Calculated properties

Compound & Symmetry & System & Theory & Remark & Result \\
\hline
Zr3Sc3Ru2Pd4 & I4/mmm & - & HISS & - & V/N 17.8 Å3/atom \\
C1 Si4 & C2/m & - & r2SCAN & without LO-TO splitting & highest Γ-point phonon frequency 726 1/cm \\
As1 Au1 Te1 & Cm & - & r2SCAN+D3(BJ) & - & a-axis length 7.909 Å; unit-cell parameter b 6.199 Å; cell length c 6.311 Å; calculated density 9.056 g/cm³; nearest-neighbor distance averaged over all atoms 2.573 Å; β (conventional cell) 108.7 ° \\
C1 Ge3 Hf1 Pb1 Si2 & Cm & - & HSE06 & - & V/N 20.8 Å3/atom \\
C2 Si1 Zn1 Zr4 & P$\bar{6}$m2 & - & SevenNet-0 (machine-learned potential) & - & K$_0$ 129 GPa \\
Ag1 K1 Rb1 Sb1 & Ama2 & - & HSE06 & - & calculated energy gap 1.74 eV \\
Ac1 N4 V1 Zn2 & I$\bar{4}$2m & [001] axis strained uniaxially by -2% & r2SCAN & - & V/N 13.1 Å3/atom \\
O8 P1 Sr3 V1 & R3m & at a pressure of 2.5 GPa & HSE06 & - & calculated minimum direct band gap 5.758 eV \\
Al1 Mg2 Zn3 & R$\bar{3}$m & - & PBEsol & - & K$_0$ 68 GPa \\
Ni1 Si1 Sn2 Sr1 & I4mm & - & HSE12s & - & electronic DOS in a window of about ±0.2 eV centered on the Fermi energy 0.253 states/eV per atom \\
Al1 Nb1 O6 Sr2 & I4/m & +2.4% strain along the [110] axis, no transverse cell relaxation & MACE-MPA-0+D3(BJ) (machine-learned potential) & - & strain energy 5.752 meV per atom; axial stress under uniaxial loading (tensile positive) 6.134 GPa \\
ZnN2F2 & C2/m & at 1 GPa & r2SCAN+D3(BJ) & - & lowest zone-center optical phonon frequency (negative if imaginary) 69.98 1/cm \\
In2 Lu2 S1 Se5 & Cm & - & r2SCAN+D3(BJ) & - & conduction-band effective mass 0.18 mₑ \\
Cd3 S2 Se1 Te1 Zn1 & Cm & - & r2SCAN & - & conduction-band effective mass 0.13 mₑ \\
Ge1 In1 Te2 & R$\bar{3}$m & [1$\bar{1}$00] axis strained uniaxially by -0.5% & PET-OMat-S (machine-learned potential) & without LO-TO splitting & highest Γ-point phonon frequency 154 1/cm \\
Ag1 Sc1 Si1 Sn1 & Pmmm & - & r2SCAN & - & electronic DOS in a window of about ±0.2 eV centered on the Fermi energy 0.412 states/eV per atom; Fermi velocity averaged over the Fermi surface 6.970 10⁵ m/s; direction-averaged Drude plasma frequency 6.285 eV; ⟨ρλ⟩ (orientational average) 10.92 10⁻¹⁶ Ω m² \\